Simulation summary

double perovskite Ba2CoMoO6 (at 10 gigapascals) was studied in HSE03, where its calculated band gap equals 0.00 eV. Within HSE06@PBE, Mg$_{6}$CdZnSe$_{8}$ [Cmmm] (-0.5% biaxial strain parallel to (100)) is found to have a calculated band gap of 1.17 eV.